Calculations on LiIO3 [P63] with the Bethe-Salpeter equation for an X-ray absorption spectrum (on r2SCAN's bands) yield a BSE absorption cross-section at the first O K-edge peak of 3.114 Mb.